First-principles data

GGA-PBEsol predicts that Al2 La1 O6 Y1 [Imm2] (remark: doubtful) has a hole mass (harmonic mean over directions) of 1.020 m_e.

HSE12 predicts that InGa3P3As [Pm] has a hole mass (harmonic mean over directions) of 0.249 m_e.

DFT-LDA predicts that F2 Nb1 S2 [P-1] (remark: doubtful) has a hole mass (harmonic mean over directions) of 3.266 m_e.

GGA-PBEsol gives Zn3Se2Te [Cc] a hole mass (harmonic mean over directions) of 0.223 m_e, a shear modulus (Hill average) of 27.06 GPa, a Young's modulus (Hill average) of 70.49 GPa, a Poisson's ratio (Hill average) of 0.302 and a longitudinal speed of sound in a polycrystal of 4.155 km/s.

r2SCAN meta-GGA gives Ge1 K2 Mg1 S4 [C2] (remark: doubtful) a hole mass (harmonic mean over directions) of 1.765 m_e.

r2SCAN meta-GGA gives Ca4 Ge1 Si3 Sr4 [I4mm] a hole mass (harmonic mean over directions) of 0.417 m_e, an energy of mixing from SrCaGe and SrCaSi in the P4/nmm structure of 0.017 meV/atom, a Poisson's ratio (Hill average) of 0.252, a longitudinal speed of sound in a polycrystal of 4.581 km/s, a transverse speed of sound in a polycrystal of 2.639 km/s and an elastic Debye temperature of 276.4 K.

r2SCAN meta-GGA gives Pb3 S2 Te3 Zn2 [Cm] a hole mass (harmonic mean over directions) of 0.588 m_e.

HSE06 hybrid DFT gives Al3 As2 Ga1 Sb2 [Cm] a hole mass (harmonic mean over directions) of 0.189 m_e, a shear modulus (Hill average) of 38.24 GPa, a Young's modulus (Hill average) of 95.57 GPa, a Poisson's ratio (Hill average) of 0.249, a Vickers hardness (empirical estimate) of 5.775 GPa and a longitudinal speed of sound in a polycrystal of 5.134 km/s.

GGA-PBEsol predicts that Hf1 O6 Sc1 Ta1 [P4_2nm] has a hole mass (harmonic mean over directions) of 2.101 m_e, a shear modulus (Hill average) of 99.76 GPa, a Young's modulus (Hill average) of 258.9 GPa, an elastic constant C11 of 268.7 GPa and an elastic constant C12 of 188.4 GPa.

HISS gives a two-dimensional structure of Ge1 Sb1 Te1 [Pnna] (2 layers) (remark: doubtful) a hole mass (harmonic mean over directions) of 0.686 m_e.

GGA-PBEsol predicts that Cl6 Rb2 Te1 [I4/m] (remark: doubtful) has a hole mass (harmonic mean over directions) of 1.974 m_e.

r2SCAN+rVV10+SOC gives Ga1 In1 Se2 Te2 [P1] a hole mass (harmonic mean over directions) of 0.406 m_e.

r2SCAN meta-GGA gives As1 Au3 H3 La3 P2 [R3] a hole mass (harmonic mean over directions) of 0.250 m_e, a shear modulus (Hill average) of 48.28 GPa, a Young's modulus (Hill average) of 122.2 GPa, an energy of mixing from LaAuAsH and LaAuPH in the P3m1 structure of -2.839 meV/atom, a Poisson's ratio (Hill average) of 0.266 and a longitudinal speed of sound in a polycrystal of 4.155 km/s.

r2SCAN meta-GGA predicts that Al5 Ga3 N4 P4 [P1] has a hole mass (harmonic mean over directions) of 0.463 m_e and an energy of mixing from Ga2NP and Al2NP in the Cm structure of 39.96 meV/atom.

r2SCAN+rVV10 gives ZrPt2S2Se4 [Cm] (remark: doubtful) a hole mass (harmonic mean over directions) of 1.196 m_e.

r2SCAN meta-GGA gives Lu2Sc2Cu4O4SeS3 [I4mm] a hole mass (harmonic mean over directions) of 0.792 m_e.

r2SCAN+SOC predicts that FrAgSnCl4F2 [C2] (remark: doubtful) has a hole mass (harmonic mean over directions) of 4.036 m_e.

DFT-LDA predicts that Ca1 H1 P1 Zn1 [R-3m] has a hole mass (harmonic mean over directions) of 0.258 m_e.

DFT-LDA predicts that As2 Cs2 In2 O1 [C2/m] (remark: doubtful) has a hole mass (harmonic mean over directions) of 0.491 m_e.

GGA-PBEsol predicts that Ca3 Ge2 O8 Pb1 [C2] has a hole mass (harmonic mean over directions) of 1.332 m_e, a shear modulus (Hill average) of 34.16 GPa, a Young's modulus (Hill average) of 91.22 GPa, a highest zone-centre vibration of the computed cell of 736.3 cm⁻¹, a Poisson's ratio (Hill average) of 0.335 and a longitudinal speed of sound in a polycrystal of 5.271 km/s.

r2SCAN meta-GGA gives Al4 Ga1 In1 N12 Sc6 [Cm] a hole mass (harmonic mean over directions) of 0.979 m_e and an energy of mixing from Sc3GaAl2N6 and Sc3InAl2N6 in the P3m1 structure of -3.302 meV/atom.

PBEsol+U gives Ag3 Cl4 Li1 [I-42m] a hole mass (harmonic mean over directions) of 1.284 m_e.

DFT-LDA gives Ag2TeS3 [Cc] (remark: doubtful) a hole mass (harmonic mean over directions) of 1.549 m_e.

rMS-RPBEl gives O4 Ta1 Y1 [I4_1md] a hole mass (harmonic mean over directions) of 2.107 m_e.